{"compound": "F6Mn4O", "space_group": "P4_2/nmc", "method": "PBEsol with ACBN0's U's", "calculated band gap by ACBN0 [eV]": 3.72}